Formula & Space group & Method & Remark & Mixing energy relative to Zr$_3$TiTe$_8$ and Sn$_3$TiTe$_8$ in the R$\bar{3}$m structure [meV per atom] \\
\hline
zirconium tin titanium telluride Zr$_2$SnTiTe$_8$ & #12 & HSE06+D3(BJ) & doubtful: it includes the strain energy of another functional's geometry & 29.74 \\